DFT results

compound & space group & system & functional & result \\
\hline
zirconium platinum selenide ZrPtSe₄ & - & two-dimensional (2D) nanosheet & DFT (PBE) & ionization potential (IP) 5.2 eV \\
Cd₅ZnP₂BiAs & Amm2, orthorhombic & +3% biaxial strain in the (001) plane & MACE-MPA-0 (machine-learned potential) & energy relative to the unstrained structure 7.607 meV/atom; average in-plane stress (tensile positive) 1.429 GPa \\